First-principles data

At the r2SCAN on PBEsol geometries level, ZrSi2 with an amorphous structure (rapidly cooled from the liquid state) (remark: a learned potential made the glass) shows a density of states at the Fermi level of 0.41 states/(eV atom) and an energy above the Cmcm crystal of 0.310 eV/atom.
At the r2SCAN level, a free-standing 0.67 nm thick (111) film of Ta [Im-3m] (number of atomic layers N = 7) (remark: magnetic here, unlike the bulk, perhaps spuriously; functionals differ widely on its moments) shows a density of states at the Fermi level of 0.550 states/(eV atom).
At the PBEsol + non-self-consistent spin-orbit coupling on rescaled r2SCAN geometries level, a free-standing 0.72 nm thick (0001) film of TaN [P-6m2] (ordered array of 6.7 nitrogen adatoms per nm² on the upper face of 5 atomic layers ending in tantalum on both sides) shows a DOS(EF) normalised by the number of atoms in the conductor of 0.501 states/(eV atom).
At the PBEsol + non-self-consistent spin-orbit coupling on rescaled r2SCAN geometries level, a free-standing 0.87 nm diameter [100] nanowire of Au [Fm-3m] (14 atoms in one repeat length) (remark: partly reconstructed from the ideal cut) shows a density of states at the Fermi level of 0.460 states/(eV atom).
At the RPBE on rescaled r2SCAN geometries level, a free-standing 3.04 nm thick (100) film of Cu [Fm-3m] (17 atomic layers) shows a density of states at the Fermi level of 0.315 states/(eV atom).
According to PBEsol + non-self-consistent spin-orbit coupling on rescaled r2SCAN geometries, a free-standing 0.48 nm diameter [2-1-10] nanowire of NbSi2 [P6_222] (6-atom Nb2Si4 repeat unit) (remark: partly reconstructed from the ideal cut) has an electronic DOS per atom at the Fermi energy (smearing applied, Fermi energy in the bandgap) of 0.130 states/(eV atom).
According to r2SCAN on PBEsol geometries, randomly placed Mo vacancies in Mo2N [I4_1/amd] (5% of Mo sites, equivalent to 3.1 per 100 total lattice sites) (remark: the perfect host distorts too; even the perfect host changes shape in PBEsol, so it may not keep this structure) has a density of states at the Fermi level of 0.50 states/(eV atom).
According to r2SCAN on PBEsol geometries, randomly placed Cl atoms on C sites in TiC [Fm-3m] (12% of C sites, equivalent to 5.8 per 100 total lattice sites) has a density of states at the Fermi level of 0.24 states/(eV atom).
At the r2SCAN level, a free-standing 1.21 nm diameter [100] nanowire of NbP [I4_1md] (24-atom Nb12P12 repeat unit) (remark: magnetic here, unlike the bulk, perhaps spuriously) shows a density of states at the Fermi level of 0.350 states/(eV atom).
At the PBEsol on rescaled r2SCAN geometries level, a free-standing 1.35 nm thick (100) film of Ir [Fm-3m] (number of atomic layers N = 7) shows a density of states at the Fermi level of 0.999 states/(eV atom).
At the PBEsol on rescaled r2SCAN geometries level, a free-standing 0.8 nm thick (0001) film of MoP [P-6m2] (ordered array of 5.5 oxygen adatoms per nm² on the upper face of 5 atomic layers ending in molybdenum on both sides) shows a DOS(EF) normalised by the number of atoms in the conductor of 0.955 states/(eV atom).
At the LDA on PBEsol geometries level, randomly placed W vacancies in WSi2 [I4/mmm] (17% of W sites, equivalent to 5.8 per 100 total lattice sites) shows a density of states at the Fermi level of 0.14 states/(eV atom).
At the PBEsol on rescaled r2SCAN geometries level, a free-standing 0.68 nm thick (11-20) film of Ru [P6_3/mmc] (number of atomic layers N = 5) (remark: functionals differ widely on its moments) shows a density of states at the Fermi level of 1.40 states/(eV atom).
At the RPBE on rescaled r2SCAN geometries level, a free-standing 1.77 nm thick (001) film of NbAs [I4_1md] (thickness: 12 atomic layers, surfaces: nonequivalent, top termination: Nb) shows a density of states at the Fermi level of 0.389 states/(eV atom).
At the r2SCAN on PBEsol geometries level, randomly placed Si atoms on Mo sites in MoSi2 [I4/mmm] (12.2 per 100 lattice sites, or 37% of the Mo sites) (remark: the lattice partly rebuilt itself on relaxing) shows a density of states at the Fermi level of 0.30 states/(eV atom).
At the r2SCAN level, a free-standing 1.03 nm thick (110) film of PtAl [P2_13] (18-atomic-layer slab with two Al-terminated surfaces, each cleaved 0.65 Å above the underlying mixed Al–Pt layer) shows a density of states at the Fermi level of 0.286 states/(eV atom).